Computed values

rVV10 run on triclinic Pt₂SeS₂Te [P1] finished: electronic DOS in a window of about ±0.4 eV centered on the Fermi energy = 0.279 states/eV per atom, enthalpy of mixing ΔH_mix from the Cm end members Pt₂Se₃Te and Pt₂S₃Te = 6.172 meV per atom
PET-MAD-S 1.6 (machine-learned potential) run on Mg3Ge2 [P43212] finished: formation energy from the elements = -0.1 eV atom⁻¹
r2SCAN run on monoclinic VZn₂CdGa₃ [C2/m] finished: electronic DOS in a window of about ±0.4 eV centered on the Fermi energy = 0.306 states/eV per atom, G_VRH = 56.75 GPa, modulus of elasticity (Hill average) = 142.6 GPa, Poisson's ratio (Voigt–Reuss–Hill average) = 0.257, longitudinal sound speed in the polycrystalline material = 4.913 km s⁻¹, aggregate shear-wave velocity VS = 2.811 km s⁻¹
HSE06 run on cubic NaBaSrO₆At [F4̄3m] (remark: doubtful) finished: hole eff. mass (directional harmonic avg.) = 1.583 mₑ
HSE06 run on L10 VRh, (110) surface plane, 21.0 Å film finished: E_vac − EF = 4.6 eV
r2SCAN run on FeTa2O6 [C2/m], (010) surface, 7.5 Å film finished: electron affinity = 3.0 eV
BEEF-vdW run on tetragonal Ti₂MnPt₂PdAl₂ [P4̄m2], neutral point defect V_Pt (next to 4 Al, 4 Mn and 4 Ti), 32-atom cell, from the pure elements (remark: doubtful: it includes the strain energy of another functional's geometry) finished: defect formation energy = 2.4 eV
r2SCAN run on rhombohedral Y₈GeAs₃Te₄ [R3̄m], point defect Se_Te (site 1 of 2), 1 in 8 finished: electronic DOS in a window of about ±0.4 eV centered on the Fermi energy = 0.321 states/eV per atom
r2SCAN run on Ti2MnPt2CuAl2 [P-4m2] finished: cell length a = 4.279 Å, unit-cell parameter c = 6.099 Å
PET-OMAD-S+D3(BJ) (machine-learned potential) run on orthorhombic CsNa₂Bi [Pmmn] (remark: doubtful: it relaxed to a cell whose proportions differ from the given one's by over 8%) finished: incompressibility = 14 GPa
HSE06 run on MgY2F8 [C2/m], (110) surface, 11.0 Å film finished: VBM depth below vacuum = 9.5 eV
PBEsol run on trigonal Nb₃V₂C₂N₃ [P3m1], neutral point defect Vac_V (next to 3 C and 3 N), 40-atom cell, from the pure elements finished: defect formation energy = 4.5 eV
HISS run on tetragonal Sr₂Sc₂Bi₂S [I4/mmm], neutral point defect V_Sc, 35-atom cell finished: electronic DOS in a window of about ±0.4 eV centered on the Fermi energy = 0.571 states/eV per atom
r2SCAN run on TaSSe, As substituting for S in a sheet, 1 in 12 (remark: doubtful) finished: energy of substitution = 1.9 eV
LDA run on tetragonal Cs₂NbSeCl₅ [I4mm], (100) surface plane, 7.3 Å film finished: VBM depth below vacuum = 6.5 eV
PBEsol run on monoclinic Co₂Ni₈Zn [C2/m] (remark: without LO-TO splitting) finished: maximum zone-center phonon frequency (no LO-TO splitting) = 282 cm^-1
HSE12 run on orthorhombic Cs₂TlAs [Amm2], (010) surface plane, 5.6 Å film finished: calculated energy band gap = 1.0 eV
HSE06 run on monoclinic Co₃PdNi₆ [P2₁/m], (010) surface plane, 7.0 Å film (remark: doubtful: it includes the strain energy of another functional's geometry) finished: surface formation energy = 1.5 J/m2
LDA run on trigonal Ga₅Al₃Se₇S [P3m1], point defect P_Se (site 3 of 7), 14.3% P (remark: doubtful) finished: total spin moment per cell = 0.225 μB, largest atomic spin magnetic moment = 0.058 μB
PBEsol+DMFT run on Li5CuO4, (100) film, about 10 Å thick (on the ordered crystal's own axes) finished: highest long-lived on-site d-electron moment in the paramagnetic (PM) phase = 0.024 μB, largest instantaneous d-shell moment m_inst = 0.808 μB
r²SCAN+SOC run on tetragonal Pd₃AgCu₂ [P4/mmm], neutral point defect V_Ag, 24-atom cell (remark: doubtful) finished: electronic DOS in a window of about ±0.4 eV centered on the Fermi energy = 1.100 states/eV per atom
LDA run on hexagonal germanium carbide [P6₃/mmc], neutral point defect Hᵢ, 36-atom cell finished: calculated widest gap in the density of states around EF = 0.328 eV, calculated energy gap between occupied and unoccupied states = 0.000 eV
PBEsol+U run on monoclinic TiRuO₃ [P2₁/m] (remark: doubtful) finished: hole eff. mass (directional harmonic avg.) = 6.551 mₑ
r2SCAN run on tetragonal Co₃Pt₂Al [P4/mmm] finished: formation energy from the elements = -0.2 eV atom⁻¹
r2SCAN run on FeRh5Pt4 [P4/mmm] (remark: not the ground state; doubtful) finished: electronic DOS in a window of about ±0.4 eV centered on the Fermi energy = 1.292 states/eV per atom, DOS spin polarization near EF = -0.65 %, largest atomic spin magnetic moment = 3.307 μB
r2SCAN run on La2PtNi3As4 [C222] finished: cell length a = 6.093 Å, lattice parameter b = 6.103 Å, unit-cell parameter c = 9.522 Å
rVV10 run on monoclinic LiMgCl₂Br [P2₁/m], (100) surface plane, 12.5 Å film finished: electron affinity = 2.8 eV
HSE06 run on hexagonal Hf₃Co₂Ga₄ [P6̄] finished: single-crystal elastic constant C33 = 194.1 GPa, single-crystal elastic constant C44 = 108.5 GPa, Poisson's ratio (Voigt–Reuss–Hill average) = 0.287
optB88-vdW run on trigonal CaIn₂Ge₂ [P3̄m1] (remark: doubtful: it includes the strain energy of another functional's geometry) finished: formation energy from the elements = -0.3 eV atom⁻¹
LDA run on tetragonal CoAuSn₄ [P4/mmm] finished: average volume per atom = 21 Å^3/atom
HSE12s+SOC run on rhombohedral Bi₂AsS [R3̄m] finished: calculated energy band gap = 0.0 eV
PBEsol run on monoclinic Eu₂CN₂Cl₂ [C2/m], (100) surface plane, 14.2 Å film finished: surface formation energy = 0.8 J/m2